When the (001) surface of FeSi-type ruthenium monosilicide (P213) (7.0 Å thick film) is calculated with PBE, the workfunction is 4.61 eV.